First-principles data

## CdZn5Se3S3 [R3], 2 + 2 superlattice
LDA results
remark: doubtful: it includes the strain energy of another functional's geometry
enthalpy of formation: -0.68 eV per atom

## Ag2PbSe3 [Cmc21, No. 36]
r2SCAN results
enthalpy of formation: -0.18 eV per atom